crystal  case  method  remark  binding energy E_b of the oxygen 1s level with respect to the vacuum level of the surface without adsorbates (calibrated to one measured line) [eV]  O 1s core-level shift with respect to the substrate line [eV]
TMS-functionalized α-cristobalite SiO₂(101) with 2.4 O-TMS and 2.4 OH per nm²  O atom (in O3; bonded to 2 O) of reacted O3 (turned into CH3O3 (with CH3 from the slab, on Si)), adsorbate coverage of 0.61 per nm²  HSE06 ΔSCF on r2SCAN+rVV10 geometries  its lab check passed, but had no case like this; one of several forms of this termination; other products may be lower; less sure, as electrons probably drifted into a level that the hole pulls down  539.99  2.76